DFT results

hexagonal lanthanum oxide, cobalt incorporated on the lanthanum sublattice (CoLa), total magnetization (μB): 3 for q = -1, 2 for q = -2, metastable minimum for q = -2 by HISS (remark: it has rearranged away from the named sites; this method missed its lab check) → transition level above valence band (-1/-2) 4.89 eV, transition level below conduction band (-1/-2) 1.00 eV